Simulation summary

Compound  Symmetry  experimental value  Functional  Result
Na₂LuS₂  P3̄m1, no. 164  -  r2SCAN+rVV10  ρ 3.76 g cm⁻³; signed distance to the hull of all other phases (positive above) 32 meV per atom; E_coh 4.26 eV/atom; electronic density of states at the Fermi level N(EF) 0.17 per eV per atom
Li₄Cu₂Te₃  P3̄m1, no. 164  -  r2SCAN+D4  ρ 4.76 g cm⁻³
Ba₂OTe  P4/nmm, no. 129  -  r2SCAN+rVV10  ρ 5.48 g cm⁻³; signed distance to the hull of all other phases (positive above) -47 meV per atom; E_coh 4.97 eV/atom
zinc-blende aluminum phosphide  F4̄3m, no. 216  density = 2.4 g/cm³ (cubic, 300 K), cohesive energy = 198 kcal/mol (zincblende)  r2SCAN  ρ 2.34 g cm⁻³; signed distance to the hull of all other phases (positive above) -587 meV per atom; E_coh 4.23 eV/atom
Mn3Si  I4/mmm  Mn3Si (low temperature form, Fm-3m): density = 6.71 g/cm³ (pycnometry)  r2SCAN  ρ 6.66 g cm⁻³; signed distance to the hull of all other phases (positive above) -31 meV per atom; E_coh 3.87 eV/atom; electronic density of states at the Fermi level N(EF) 0.40 per eV per atom
Pr₂RuZn₄  P4/nmm, no. 129  -  r2SCAN  ρ 7.83 g cm⁻³; signed distance to the hull of all other phases (positive above) -20 meV per atom; electronic density of states at the Fermi level N(EF) 0.24 per eV per atom
NaLa₂FeO₆  P2₁/c, no. 14  -  r2SCAN+U  ρ 6.00 g cm⁻³; signed distance to the hull of all other phases (positive above) 9 meV per atom
LaP (lanthanum phosphide)  Pm3̄m, no. 221  LaP (Fm-3m): density = 5.157 g/cm³ (X-ray), cohesive energy = 1050 kJ/mol, or 5.441 eV per atom (heats of formation)  r2SCAN  ρ 5.80 g cm⁻³; signed distance to the hull of all other phases (positive above) 417 meV per atom; E_coh 5.06 eV/atom; electronic density of states at the Fermi level N(EF) 0.22 per eV per atom
NiPd(BO3)2  R-3  -  r2SCAN+U  ρ 5.22 g cm⁻³; signed distance to the hull of all other phases (positive above) -20 meV per atom
Cu₂BN  R3m, no. 160  -  r2SCAN  ρ 5.39 g cm⁻³; signed distance to the hull of all other phases (positive above) 244 meV per atom; E_coh 5.14 eV/atom; electronic density of states at the Fermi level N(EF) 0.17 per eV per atom
Ca₇Pb₆La₂Ge₆Si₃O₃₄  Pm, no. 6  -  r2SCAN  ρ 5.43 g cm⁻³; signed distance to the hull of all other phases (positive above) 7 meV per atom; E_coh 5.49 eV/atom
TbVB4  Pbam  -  r2SCAN  ρ 6.96 g cm⁻³; signed distance to the hull of all other phases (positive above) -14 meV per atom; electronic density of states at the Fermi level N(EF) 0.18 per eV per atom
Sn₂Ge  P4₂/ncm, no. 138  -  r2SCAN  ρ 5.37 g cm⁻³; signed distance to the hull of all other phases (positive above) 39 meV per atom
Zr2B2C  R-3m  -  r2SCAN  ρ 6.28 g cm⁻³; signed distance to the hull of all other phases (positive above) 35 meV per atom; E_coh 7.28 eV/atom; electronic density of states at the Fermi level N(EF) 0.09 per eV per atom
MnGe₂O₆  P4₂/mnm, no. 136  -  r2SCAN+U  ρ 5.87 g cm⁻³; signed distance to the hull of all other phases (positive above) 0 meV per atom
CuCrS₂ (copper chromium disulfide)  P3m1, no. 156  -  r2SCAN+rVV10  ρ 4.61 g cm⁻³; E_coh 4.26 eV/atom
Li₄CuAl₄Si₃  P4̄3m, no. 215  -  r2SCAN  ρ 2.31 g cm⁻³; signed distance to the hull of all other phases (positive above) 112 meV per atom; E_coh 3.36 eV/atom; electronic density of states at the Fermi level N(EF) 0.25 per eV per atom
AgIn₂AsS₂  P4̄m2, no. 115  -  r2SCAN  ρ 5.10 g cm⁻³; signed distance to the hull of all other phases (positive above) 29 meV per atom; E_coh 3.23 eV/atom
K₃BaHf₂W₂O₁₂  P4̄m2, no. 115  -  r2SCAN  ρ 7.39 g cm⁻³; signed distance to the hull of all other phases (positive above) 19 meV per atom; E_coh 6.25 eV/atom; electronic density of states at the Fermi level N(EF) 0.18 per eV per atom
Y₃ZrN₄  Cmmm, no. 65  -  r2SCAN  ρ 6.21 g cm⁻³; signed distance to the hull of all other phases (positive above) 5 meV per atom; electronic density of states at the Fermi level N(EF) 0.15 per eV per atom
Tl4PbBi3  I4/mcm  -  r2SCAN  ρ 10.68 g cm⁻³; signed distance to the hull of all other phases (positive above) 52 meV per atom; E_coh 2.22 eV/atom; electronic density of states at the Fermi level N(EF) 0.41 per eV per atom
MnBe₆C₂N₂  R3̄m, no. 166  -  r2SCAN  ρ 3.33 g cm⁻³; signed distance to the hull of all other phases (positive above) 140 meV per atom; E_coh 5.16 eV/atom
HgSe₂  P3₁21, no. 152  -  r2SCAN  ρ 7.09 g cm⁻³; signed distance to the hull of all other phases (positive above) 47 meV per atom; E_coh 1.97 eV/atom
InPb2Bi  P-6m2  -  r2SCAN+rVV10  ρ 10.41 g cm⁻³; signed distance to the hull of all other phases (positive above) 87 meV per atom; E_coh 2.78 eV/atom; electronic density of states at the Fermi level N(EF) 0.53 per eV per atom